Computed values

formula & space group & method & remark & result \\
\hline
YZrRh & P-62m & r2SCAN & - & N(EF) 1.02 per eV per atom \\
SrZnVF6 & P312 & r2SCAN+U & - & me* in the ab plane 0.56 mₑ; electron effective mass me* along the c direction 0.58 mₑ \\
LiTlZrF6 & P-31c & HSE06 & - & calculated smallest direct gap 6.85 eV; calculated Eg^SOC 6.42 eV; calculated lowest direct energy gap with spin–orbit effects 6.57 eV \\
K2NiF4-type Pr2NiO4 & - & HSE06 & 4f moments left out & maximum magnitude of the atomic-sphere moment μ(Ni) 1.62 μ_B \\